NiPtIn3 (P2/m, #10), in the PtAuIn3 lattice by mBEEF → electronic DOS in a window of about ±0.2 eV centered on the Fermi energy 0.337 states/eV per atom
aluminium diboride (AlB2) (P6/mmm, #191) by LDA → electronic DOS in a window of about ±0.2 eV centered on the Fermi energy 0.122 states/eV per atom
RuPtP (F-43m, #216), biaxial ε∥ = +1%, (110) plane by HSE → electronic DOS in a window of about ±0.2 eV centered on the Fermi energy 0.261 states/eV per atom, average Fermi velocity 10.92 10⁵ m/s
TaPd7 (I4/mmm, #139), +3% (110) biaxial strain, out-of-plane dimension fixed by GGA-PBEsol → electronic DOS in a window of about ±0.2 eV centered on the Fermi energy 0.495 states/eV per atom, strain energy 36.34 meV atom⁻¹, mean biaxial stress (tension positive) 12.41 GPa
Cu3AsS3Se (Cm), -1.5% biaxial strain in the (010) plane by LDA → electronic DOS in a window of about ±0.2 eV centered on the Fermi energy 0.150 states/eV per atom
Hf4C2AsSe (P-6m2, #187), biaxial ε∥ = -1.5%, (0001) plane by v2-sregTM → electronic DOS in a window of about ±0.2 eV centered on the Fermi energy 0.297 states/eV per atom
RuPd3Ge4 (Pm, #6), +3% (001) biaxial strain, out-of-plane dimension fixed by TASK → electronic DOS in a window of about ±0.2 eV centered on the Fermi energy 0.366 states/eV per atom
Cu8Ga (I4/mmm), -1% uniaxial strain along [001] by GGA-PBEsol → electronic DOS in a window of about ±0.2 eV centered on the Fermi energy 0.325 states/eV per atom, strain energy 0.201 meV atom⁻¹, applied uniaxial stress (σ > 0 for tension) -0.463 GPa
Mn6GaSn (P4/mmm, #123) by HSE (remark: not the ground state) → electronic DOS in a window of about ±0.2 eV centered on the Fermi energy 0.478 states/eV per atom, spin polarisation in the vicinity of the Fermi level -42.29 %, maximum local spin moment 4.455 Bohr magnetons
Mo3Ir2NiSi3 (P3m1, #156) by r²SCAN → electronic DOS in a window of about ±0.2 eV centered on the Fermi energy 0.493 states/eV per atom, isotropic shear modulus μ (Hill approximation) 39.20 GPa, E_VRH 110.5 GPa, C11 236.0 GPa, C12 186.5 GPa, C13 167.8 GPa
ScNbBi (I4/mmm, #139), in the ScZrBi lattice by r²SCAN → electronic DOS in a window of about ±0.2 eV centered on the Fermi energy 0.735 states/eV per atom
SrScAg2Ga2 (P-3m1, #164), uniaxial [0001] strain of +2.25% by r²SCAN → electronic DOS in a window of about ±0.2 eV centered on the Fermi energy 0.494 states/eV per atom, strain energy 3.054 meV atom⁻¹, applied uniaxial stress (σ > 0 for tension) 1.900 GPa
L21 Ni2CuSn by LDA → electronic DOS in a window of about ±0.2 eV centered on the Fermi energy 0.534 states/eV per atom, average Fermi velocity 6.287 10⁵ m/s
ScAgGa (P-6m2) by r²SCAN → electronic DOS in a window of about ±0.2 eV centered on the Fermi energy 0.673 states/eV per atom, average Fermi velocity 4.453 10⁵ m/s
HfTiV2Si4 (Pmmm, #47) by r²SCAN → electronic DOS in a window of about ±0.2 eV centered on the Fermi energy 0.614 states/eV per atom
ZnRhSi2 (P4/nmm, #129), uniaxial [010] strain of +3% by LDA → electronic DOS in a window of about ±0.2 eV centered on the Fermi energy 0.295 states/eV per atom, strain energy 4.302 meV atom⁻¹, applied uniaxial stress (σ > 0 for tension) 2.631 GPa
PdIn5 (P4/mmm, #123), uniaxial [110] strain of +1.5% by LDA → electronic DOS in a window of about ±0.2 eV centered on the Fermi energy 0.362 states/eV per atom, strain energy 0.744 meV atom⁻¹, applied uniaxial stress (σ > 0 for tension) 0.660 GPa
Ba2IrRhNb2F2 (P-4m2, #115), in the Ba2IrRhSb2F2 lattice by rev-vdW-DF2 → electronic DOS in a window of about ±0.2 eV centered on the Fermi energy 1.087 states/eV per atom
Ca2TaCo4Si3 (P-4m2, #115), in the Ca2TaIr4Si3 lattice by GGA-PBEsol → electronic DOS in a window of about ±0.2 eV centered on the Fermi energy 0.817 states/eV per atom, isotropic shear modulus μ (Hill approximation) 40.87 GPa, E_VRH 98.89 GPa, C11 123.1 GPa, C12 50.93 GPa, C13 35.68 GPa
HfNbSeTe3 (Pm) by r²SCAN → electronic DOS in a window of about ±0.2 eV centered on the Fermi energy 0.503 states/eV per atom
SnGeTe3 (P-31m, #162), biaxial ε∥ = -3%, (0001) plane by optB88-vdW → electronic DOS in a window of about ±0.2 eV centered on the Fermi energy 0.383 states/eV per atom, strain energy 11.81 meV atom⁻¹, mean biaxial stress (tension positive) -1.990 GPa
ZrPt3 (I4/mmm, #139) by LDA → electronic DOS in a window of about ±0.2 eV centered on the Fermi energy 0.427 states/eV per atom, average Fermi velocity 4.278 10⁵ m/s
PdPbI6 (R-3m, #166), biaxial ε∥ = +0.75%, (0001) plane by r²SCAN (remark: doubtful: the k-mesh, or the interpolation on it, may be too coarse) → electronic DOS in a window of about ±0.2 eV centered on the Fermi energy 0.412 states/eV per atom
Hf2TlC MAX phase, uniaxial [0001] strain of +3% by rSCAN → electronic DOS in a window of about ±0.2 eV centered on the Fermi energy 0.228 states/eV per atom
CuPt2AgAl4 (Pmmm, #47) by LDA → electronic DOS in a window of about ±0.2 eV centered on the Fermi energy 0.266 states/eV per atom
SrPtGa2Si (I4mm, #107), pressure: 2.5 GPa by SCAN → electronic DOS in a window of about ±0.2 eV centered on the Fermi energy 0.365 states/eV per atom
Ti4Mn3Ru (Pmmm, #47) by MS-PBEl → electronic DOS in a window of about ±0.2 eV centered on the Fermi energy 0.820 states/eV per atom, spin polarisation in the vicinity of the Fermi level -67.04 %, maximum local spin moment 1.143 Bohr magnetons
Rh2Pd2SbAs (P4mm), -1% uniaxial strain along [110] by r2SCAN+SOC → electronic DOS in a window of about ±0.2 eV centered on the Fermi energy 0.149 states/eV per atom
Sn3Si2 (R-3m, #166), pressure: 2 GPa by GGA-PBEsol → electronic DOS in a window of about ±0.2 eV centered on the Fermi energy 0.082 states/eV per atom
TiNi2Pt (P4/mmm, #123) by GGA-PBEsol (remark: doubtful: the average over energy may be far from the value at the Fermi level itself, and can even change the other way) → electronic DOS in a window of about ±0.2 eV centered on the Fermi energy 0.331 states/eV per atom
Y3FeMg5 (P-62m, #189) by GGA-PBEsol (remark: not the ground state) → electronic DOS in a window of about ±0.2 eV centered on the Fermi energy 1.222 states/eV per atom, spin polarisation in the vicinity of the Fermi level -18.73 %, maximum local spin moment 2.187 Bohr magnetons, magnetocrystalline anisotropy energy (MAE, easy axis positive) 0.051 meV atom⁻¹, magnetocrystalline anisotropy constant K (K > 0 for an easy axis) 0.342 MJ/m³, M_orb for the most magnetic atomic species 0.139 Bohr magnetons
Zr4VC3N2 (R-3m, #166) by r²SCAN → electronic DOS in a window of about ±0.2 eV centered on the Fermi energy 0.249 states/eV per atom